Simulation summary

BaSrPdAg (F-43m), (110) surface, 16.2 Å film by MS1 => calculated bandgap energy 0.00 eV
PdAgSn4 (P4/mmm, tetragonal), (101) facet, 7.6 Å slab by HSE06 => calculated bandgap energy 0.00 eV
TaRh2 (Cmcm, orthorhombic), (001) facet, 7.8 Å slab by r2SCAN => calculated bandgap energy 0.00 eV
Zr8Au (I4/mmm, tetragonal), (001) facet, 8.4 Å slab by HISS => calculated bandgap energy 0.00 eV
RbMnP (P4/nmm, tetragonal) by HSE12s => calculated bandgap energy 0.00 eV
FeCo4Ni4 (I4/mmm, tetragonal), (001) facet, 5.2 Å slab by HSE06 => calculated bandgap energy 0.00 eV
CaMg2Zn9 (C2/m, monoclinic) by optB88-vdW => calculated bandgap energy 0.00 eV
Al3AsSb2 (I-4m2, tetragonal), (100) facet, 6.4 Å slab by PBEsol => calculated bandgap energy 0.00 eV
HfAlC2 (P4/mmm, tetragonal), (110) facet, 13.5 Å slab by r2SCAN => calculated bandgap energy 0.00 eV
NbVSi (Pnma), (001) surface, 15.7 Å film by HSEsol => calculated bandgap energy 0.00 eV
Tb2BiO2 (I4/mmm, tetragonal), (101) facet, 3.7 Å slab by BEEF-vdW => calculated bandgap energy 0.00 eV
pseudobrookite Sc2TiO5 by SCAN => calculated bandgap energy 3.56 eV
Hf2PtSe4Te2 (Cm, monoclinic), isolated sheet, layer count 1 by HSE06+D3 => calculated bandgap energy 0.77 eV
Cu2GeSeTe2 (Imm2, orthorhombic) by HSE06 => calculated bandgap energy 0.00 eV
Y4ZnAl, (101)-oriented slab, thickness ≈ 10 Å, Lu substituted for the outermost Y by r2SCAN => calculated bandgap energy 0.00 eV
Sc3RhCu2, (10-10)-oriented slab, slab thickness ca. 8 Å, Miller indices {211} in the underlying cubic lattice, Ni substitution at the outermost Cu positions by PBEsol => calculated bandgap energy 0.00 eV